First-principles data

We ran DFT (r2SCAN) on the (310) tetragonal Mo2MnB2 surface (P4/mbm) and found that its work function Φ is 4.29 eV.
When the (010) orthorhombic Zr4N surface (Cmce) is calculated with DFT (r2SCAN), the work function Φ is 3.35 eV.
We ran DFT (r2SCAN) on the (101) tetragonal LaInO surface (P4/nmm) and found that its work function Φ is 2.77 eV.
We ran DFT (r2SCAN) on the (103) tetragonal Tc2Al surface (I4/mmm) and found that its work function Φ is 4.88 eV.
When the (110) surface of ZnZr8N4 (I4/m) is calculated with DFT (r2SCAN), the work function Φ is 3.63 eV.
When the (221) L12 MgAg3 surface is calculated with DFT (r2SCAN), the work function Φ is 4.11 eV.
When the (100) orthorhombic Pd5AlSb surface (Pnma) is calculated with DFT (r2SCAN), the work function Φ is 4.57 eV.
We ran DFT (r2SCAN) on the (210) surface of Nb6AlSn (Pm-3) and found that its work function Φ is 4.18 eV.